{"formula": "GeS2 glass", "case": "reaction Ge-S + HCl → Ge-Cl + H-S of one molecule with one Ge-S bond, product of attack on a representative 2.22 Å Ge–S bond, attacked Ge initially coordinated by 4 S, leaving S by 2 Ge at 106° to that bond", "xc": "r²SCAN+rVV10", "remark": "a learned potential made the glass", "interatomic distance from the attacked Ge center to the leaving-group S [angstrom]": 3.43, "distance between the attacked Ge and the Cl of the molecule [angstrom]": 2.15, "distance of the transferred hydrogen atom from the molecule's chlorine atom [angstrom]": 2.74, "distance of the transferred hydrogen atom from the leaving sulfur atom [angstrom]": 1.35}